[PBEsol] NbAu4 (I4/m): lowest optical phonon at the zone centre (negative if imaginary) = 82.61 cm⁻¹